With HSE, we obtain for P substituting for O (site 2 of 2) in CaNi4O8 (space group R-3m) (12.5% P) (remark: doubtful: the cells may differ in a second way, such as a distortion that only some of them made, so their differences needn't come from the stated change) a calculated largest energy gap near the Fermi level of 1.654 eV, a calculated HOMO-LUMO energy gap ΔEHL of 1.654 eV and a largest local spin magnetic moment μ_spin of 0.819 μB.
Calculations on InGaAl3Sb5 (space group P1, triclinic) with evGW@r2SCAN yield a calculated largest energy gap near the Fermi level of 1.521 eV and a calculated HOMO-LUMO energy gap ΔEHL of 1.521 eV.
With r2SCAN0+SOC, we obtain for Ta on the Sc site (TaSc) (6-fold site) in ScO (space group R-3m, rhombohedral) (3.85% Ta-doped) a calculated largest energy gap near the Fermi level of 0.787 eV and a calculated HOMO-LUMO energy gap ΔEHL of 0.787 eV.
Calculations on a neutral Te vacancy defect (VTe) (site 3 of 6) in Mg3Cd2HgTe6 (space group Cm, monoclinic) (36 atoms per supercell) with HSE yield a calculated largest energy gap near the Fermi level of 1.716 eV and a calculated HOMO-LUMO energy gap ΔEHL of 1.716 eV.
Calculations on a neutral Te vacancy defect (VTe) (next to 4 Hg) in CdHg3S2Te2 (space group Amm2, orthorhombic) (32 atoms per supercell) with HSE yield a calculated largest energy gap near the Fermi level of 1.228 eV and a calculated HOMO-LUMO energy gap ΔEHL of 1.228 eV.
With HSE, we obtain for MnCl4 (space group P2/c, monoclinic) a calculated largest energy gap near the Fermi level of 1.746 eV, a calculated HOMO-LUMO energy gap ΔEHL of 1.746 eV and a largest local spin magnetic moment μ_spin of 3.100 μB.
Calculations on Re substituting for Ge in thortveitite-type In2Ge2O7 (space group C2/m) (1 in 8) with HSE (remark: doubtful: the moment doesn't fit the electron count, so bands are partly filled on this k-mesh) yield a calculated largest energy gap near the Fermi level of 2.890 eV, a calculated HOMO-LUMO energy gap ΔEHL of 0.000 eV, a total spin moment per cell of 1.5 μB and a largest local spin magnetic moment μ_spin of 0.771 μB. As measured, undoped In2Ge2O7 (C2/m) has a band gap of 4.43 eV.
Calculations on a neutral Se vacancy defect (VSe) (site 2 of 2) in Cd3SeTe2 (space group Cm, monoclinic) (36 atoms per supercell) with HISS yield a calculated largest energy gap near the Fermi level of 2.072 eV and a calculated HOMO-LUMO energy gap ΔEHL of 2.072 eV.
Calculations on neutral antisite Te on the Cd sublattice (TeCd) in CdIn2SeTe3 (space group P1, triclinic) (35 atoms per supercell) with DD-RSH-CAM yield a calculated largest energy gap near the Fermi level of 1.540 eV and a calculated HOMO-LUMO energy gap ΔEHL of 1.540 eV.
Calculations on Ga2AlP3 (space group Cm, monoclinic) with MS1 yield a calculated largest energy gap near the Fermi level of 2.057 eV and a calculated HOMO-LUMO energy gap ΔEHL of 2.057 eV.
With r²SCAN, we obtain for a neutral Ge vacancy defect (VGe) in Ba2GeO2Te2 (space group P21/m, monoclinic) (28 atoms per supercell) a calculated largest energy gap near the Fermi level of 0.706 eV and a calculated HOMO-LUMO energy gap ΔEHL of 0.706 eV.
Calculations on Pb8Se3Te5 (space group P2/m) with rev-vdW-DF2 yield a calculated largest energy gap near the Fermi level of 0.363 eV and a calculated HOMO-LUMO energy gap ΔEHL of 0.363 eV.
Calculations on As substituting for Se (site 2 of 2) in InAlSe2 (space group Cc) (1 in 16) with GGA-PBEsol yield a calculated largest energy gap near the Fermi level of 0.298 eV and a calculated HOMO-LUMO energy gap ΔEHL of 0.000 eV.
Calculations on Cs2LaLuS4 (space group P-3m1) with RS-DDH yield a calculated largest energy gap near the Fermi level of 3.659 eV and a calculated HOMO-LUMO energy gap ΔEHL of 3.659 eV.
Calculations on SrPdBi2O6 (space group R3, rhombohedral) with HSE yield a calculated largest energy gap near the Fermi level of 2.204 eV and a calculated HOMO-LUMO energy gap ΔEHL of 2.204 eV.
Calculations on Te on the Se site (TeSe) (site 2 of 3) in Zn6SSe5 (space group Pmm2, orthorhombic) (1/10 substitution) with B1WC yield a calculated largest energy gap near the Fermi level of 2.217 eV and a calculated HOMO-LUMO energy gap ΔEHL of 2.217 eV.
Calculations on a neutral Mg vacancy defect (VMg) (site 1 of 3) in Mg3CdZn3O7 (space group R3m, rhombohedral) (42 atoms per supercell) with GAM (remark: doubtful: the moment doesn't fit the electron count, so bands are partly filled on this k-mesh) yield a calculated largest energy gap near the Fermi level of 1.018 eV and a calculated HOMO-LUMO energy gap ΔEHL of 0.000 eV.
Calculations on neutral antisite Cd on the Mg sublattice (CdMg) (site 4 of 4) in Mg5Cd3S8 (space group P-4, tetragonal) (32 atoms per supercell) with PBE0 yield a calculated largest energy gap near the Fermi level of 4.022 eV and a calculated HOMO-LUMO energy gap ΔEHL of 4.022 eV.
Calculations on CuNO3 (space group R-3c, rhombohedral) with HSE yield a calculated largest energy gap near the Fermi level of 1.462 eV and a calculated HOMO-LUMO energy gap ΔEHL of 1.462 eV.
Calculations on a neutral Sc vacancy (site 4 of 5) in YSc5InN7 (space group Cm) (28-atom cell) with HSE (remark: doubtful: the moment doesn't fit the electron count, so bands are partly filled on this k-mesh) yield a calculated largest energy gap near the Fermi level of 1.293 eV, a calculated HOMO-LUMO energy gap ΔEHL of 0.000 eV, a total spin moment per cell of 2.666 μB and a largest local spin magnetic moment μ_spin of 0.619 μB.
Calculations on Ga substituting for Hg (next to 4 S) in Hg3Zn5S3Se5 (space group P3m1) (1 in 9) with HSE yield a calculated largest energy gap near the Fermi level of 0.554 eV and a calculated HOMO-LUMO energy gap ΔEHL of 0.000 eV.
With HSE12, we obtain for neutral antisite Pt on the Te sublattice (PtTe) in a sheet of PtPd2Te3Se3 (36 atoms per supercell) a calculated largest energy gap near the Fermi level of 1.354 eV and a calculated HOMO-LUMO energy gap ΔEHL of 1.354 eV.
Calculations on an isolated sheet of SrGe2I6 with GGA-PBEsol yield a calculated largest energy gap near the Fermi level of 2.336 eV and a calculated HOMO-LUMO energy gap ΔEHL of 2.336 eV.
With r²SCAN, we obtain for Ga substituting for Zn in MgTl2ZnF6 (space group Fm-3m) (1 in 4) a calculated largest energy gap near the Fermi level of 4.333 eV and a calculated HOMO-LUMO energy gap ΔEHL of 0.000 eV.
Calculations on a sheet of NbOBr2 with HISS+SOC yield a calculated largest energy gap near the Fermi level of 2.478 eV and a calculated HOMO-LUMO energy gap ΔEHL of 2.478 eV.
With PBEsol+D3(BJ), we obtain for Al7P3As4 (space group Cm, monoclinic) a calculated largest energy gap near the Fermi level of 1.287 eV and a calculated HOMO-LUMO energy gap ΔEHL of 1.287 eV.
Calculations on neutral Li in an interstitial position (Li_i) in Pb4S3Se (space group P-1, triclinic) (32 atoms per supercell) with HSE yield a calculated largest energy gap near the Fermi level of 0.816 eV and a calculated HOMO-LUMO energy gap ΔEHL of 0.000 eV.
With r2SCANh, we obtain for a neutral In vacancy defect (VIn) (site 1 of 2) in CdIn2S2Se2 (space group C2, monoclinic) (35 atoms per supercell) a calculated largest energy gap near the Fermi level of 0.551 eV, a calculated HOMO-LUMO energy gap ΔEHL of 0.000 eV, a total spin moment per cell of 1 μB and a largest local spin magnetic moment μ_spin of 0.191 μB. Measurements on undoped CdIn2S2Se2 (phase not stated) find a band gap of 1.95 eV (298 K).
With HSE, we obtain for Y substituting for Ba in tetragonal BaTiO3 (space group P4mm) (1 in 8) a calculated largest energy gap near the Fermi level of 3.444 eV and a calculated HOMO-LUMO energy gap ΔEHL of 0.000 eV. Measurements on undoped BaTiO3 (perovskite, P4mm) find a band gap of 3.3 eV (approximate).
Calculations on Ti2GeO6 (space group C2/c, monoclinic) with HSE yield a calculated largest energy gap near the Fermi level of 5.561 eV and a calculated HOMO-LUMO energy gap ΔEHL of 5.561 eV.
With HSE, we obtain for BaHfS3 (space group Cmmm, orthorhombic) a calculated largest energy gap near the Fermi level of 1.613 eV and a calculated HOMO-LUMO energy gap ΔEHL of 1.613 eV.
Calculations on a neutral Cl interstitial in Rb2ScInCl6 (space group R-3) (30-atom cell) with r2SCAN0 (remark: doubtful) yield a calculated largest energy gap near the Fermi level of 2.395 eV.